Calculated properties

lead titanium oxide Pb3Ti2O7 (I4/mmm) by HSE -> N_v*K* (electrons, HSE06) 6, HSE06 conduction-band effective mass in the light-mass direction 0.47 m_e, minimum vertical separation between the two lowest conduction bands near the CBM (HSE06) 0.00 eV, assured Fermi surface complexity factor for electrons from HSE06 6, assured conduction-band density of states effective mass at the HSE06 level 2.33 m_e, minimum direct CB1–CB2 splitting near the CBM (HSE06, up to 5 eV) 0.00 eV
Tl6WO12 (R-3) by HSE -> N_v*K* (electrons, HSE06) 1, HSE06 conduction-band effective mass in the light-mass direction 0.19 m_e, HSE06 conduction-band effective mass in the heavy-mass direction 0.20 m_e, minimum vertical separation between the two lowest conduction bands near the CBM (HSE06) 2.73 eV, assured Fermi surface complexity factor for electrons from HSE06 1, assured conduction-band density of states effective mass at the HSE06 level 0.19 m_e
Y2Ga3Al3(BO3)8 (P1) by HSE -> N_v*K* (electrons, HSE06) 1.9, HSE06 conduction-band effective mass in the light-mass direction 1.07 m_e, HSE06 conduction-band effective mass in the heavy-mass direction 3.42 m_e, minimum vertical separation between the two lowest conduction bands near the CBM (HSE06) 0.19 eV, assured Fermi surface complexity factor for electrons from HSE06 1.9, assured conduction-band density of states effective mass at the HSE06 level 2.68 m_e
Pb6SiO8 (F-43m) by HSE -> N_v*K* (electrons, HSE06) 3.8, HSE06 conduction-band effective mass in the light-mass direction 0.54 m_e, HSE06 conduction-band effective mass in the heavy-mass direction 0.54 m_e, minimum vertical separation between the two lowest conduction bands near the CBM (HSE06) 0.77 eV, assured Fermi surface complexity factor for electrons from HSE06 3.8, assured conduction-band density of states effective mass at the HSE06 level 1.31 m_e
pyrochlore erbium dititanate by HSE (remark: without spin-orbit coupling) -> N_v*K* (electrons, HSE06) 1.7, HSE06 conduction-band effective mass in the light-mass direction 1.12 m_e, HSE06 conduction-band effective mass in the heavy-mass direction 1.12 m_e, minimum vertical separation between the two lowest conduction bands near the CBM (HSE06) 0.00 eV, assured Fermi surface complexity factor for electrons from HSE06 1.7, assured conduction-band density of states effective mass at the HSE06 level 1.63 m_e
Ga4SnO8 (C2/m) by HSE -> N_v*K* (electrons, HSE06) 1, HSE06 conduction-band effective mass in the light-mass direction 0.27 m_e, HSE06 conduction-band effective mass in the heavy-mass direction 0.32 m_e, minimum vertical separation between the two lowest conduction bands near the CBM (HSE06) 2.95 eV, assured Fermi surface complexity factor for electrons from HSE06 1, assured conduction-band density of states effective mass at the HSE06 level 0.29 m_e
Ba4MgSi2N6 (Fddd) by HSE -> N_v*K* (electrons, HSE06) 2.5, HSE06 conduction-band effective mass in the light-mass direction 0.56 m_e, HSE06 conduction-band effective mass in the heavy-mass direction 1.87 m_e, minimum vertical separation between the two lowest conduction bands near the CBM (HSE06) 0.35 eV, assured Fermi surface complexity factor for electrons from HSE06 2.5, assured conduction-band density of states effective mass at the HSE06 level 1.54 m_e
LuGaO3 (P63cm) by HSE -> N_v*K* (electrons, HSE06) 1, HSE06 conduction-band effective mass in the light-mass direction 0.36 m_e, HSE06 conduction-band effective mass in the heavy-mass direction 0.40 m_e, minimum vertical separation between the two lowest conduction bands near the CBM (HSE06) 1.13 eV, assured Fermi surface complexity factor for electrons from HSE06 1, assured conduction-band density of states effective mass at the HSE06 level 0.37 m_e
barium calcium titanium oxide BaCaTi2O6 (P4/mmm) by HSE -> N_v*K* (electrons, HSE06) 3.8, HSE06 conduction-band effective mass in the light-mass direction 0.68 m_e, HSE06 conduction-band effective mass in the heavy-mass direction 0.71 m_e, minimum vertical separation between the two lowest conduction bands near the CBM (HSE06) 0.00 eV, assured Fermi surface complexity factor for electrons from HSE06 3.8, assured conduction-band density of states effective mass at the HSE06 level 1.69 m_e
calcium platinum oxide CaPt3O6 (Cmmm) by HSE -> N_v*K* (electrons, HSE06) 1.1, HSE06 conduction-band effective mass in the light-mass direction 1.99 m_e, HSE06 conduction-band effective mass in the heavy-mass direction 3.78 m_e, minimum vertical separation between the two lowest conduction bands near the CBM (HSE06) 0.22 eV, assured Fermi surface complexity factor for electrons from HSE06 1.1, assured conduction-band density of states effective mass at the HSE06 level 2.49 m_e